Computed values

one Mg atom incorporated in the a-SiC:H network with 42% H (charge +2, Fermi level at mid-gap, mean over cells' lowest sites) was studied in DD-PBE0 on r²SCAN geometries (remark: not checked against measurements; the glass is a bond-switching model), where its incorporation energy relative to an isolated Mg atom equals 1.31 eV.
Within r²SCAN+rVV10, a gain peak (mostly the rock of CH3 bonded to N) in the infrared difference spectrum (after less before, reacting groups only, field normal to the surface, 20 cm-1 line width) of the step O-H* + O-Hf(NEtMe)3* → (O)2Hf(NEtMe)2* + HNEtMe (earlier: Hf(NEtMe)4 binds at O-H and loses NEtMe as HNEtMe) on amorphous SiO2 surface carrying 4.1 × 10¹⁴ OH/cm² (1.5 nm² cell) (remark: such values missed their lab check in r2SCAN+rVV10; one small patch, and a learned potential made the glass; the product may have lower forms) is found to have a harmonic frequency ω of 1250 cm-1.